[HSE06 ΔSCF] amorphous ZrO2 on amorphous Al2O3, O atom (bonded to 3 Al at 1.80 to 1.95 Å and 1 Zr at 2.49 Å; 2.2 Å from the defect's centre; 1.8 Å into the amorphous Al2O3 from the interface) at an O vacancy (charge 0; 3.0 Å into the amorphous Al2O3 from the interface) in a stack (remark: atoms' shifts narrowly missed their lab check; one small model of the interface; includes this model's interface dipole): O 1s chemical shift from the average binding energy in the bulk-like region of the amorphous ZrO2 in the absence of the defect = 0.52 eV
[PBEsol ΔSCF on r²SCAN geometries] m-zirconia, Nb–H defect pair (Nb_Zr–H_i), charge 0, atom: O with 1 Nb at 1.96 Å and 2 Zr at 2.11 to 2.22 Å, 2.0 Å from the defect (remark: such values missed their lab check): O 1s binding energy shift with respect to the corresponding site in the pristine bulk = 0.29 eV, ΔE_B(O 1s) relative to the perfect-crystal O site average = 0.07 eV